Calculated properties

formula, case, theory, remark, "Rice-Wang ΔW_sep per solute, no solute migration to a better surface site after cleavage (< 0 embrittling) [eV]", "solute-induced change in work of separation, without solute migration to a more stable surface site [J/m^2]"
In impurity at the (11-21) symmetric tilt boundary with [1-100] tilt axis in hexagonal close-packed Ru, areal solute density 1/0.84 nm⁻², r²SCAN, only its sign was checked against measurements; the host has moments that may be an artifact, -1.89, -0.36